Within r2SCAN, In₃AgCa (I4mm) is found to have a bare intraband plasma frequency ħω_p of 5.42 eV, a minimum unscreened plasma energy over polarizations of 3.25 eV, a position of the lowest plasmon resonance of 10.99 eV, a plasmonic quality factor −ε_1/ε_2 at 633 nm of 0.19, a solar absorptance α_s (opaque) of 36 % and a visible light transmittance of a 10 nm film of 17 %.